Computed values

r2SCAN+rVV10 run on bare m-ZrO₂(001) surface, etch step Br2(g) → Br (on 1 O) + Br (on 2 Zr), with the surface's O-Zr and Zr-O formed, and O-Zr and Zr-O parted (Br2 breaking its Br-Br bond), lateral cell area of 1.07 nm² (remark: the saddle covers only a later part of the step; the saddle may be that of another motion; the surface is metastable, as it has a lower form) finished: Br···Br separation in the transition state, a bond that is broken = 3.36 Å, lower bound on the imaginary frequency of the first-order saddle point = 69 cm-1